Calculated properties

α-quartz SiO2(0001) with 9.7 F per nm², surface O atom (bonded to 2 Si; 2.4 Å below the surface's top heavy atom; one of 7 alike) | r2SCAN+rVV10 | bond length O-Si: 1.61 Å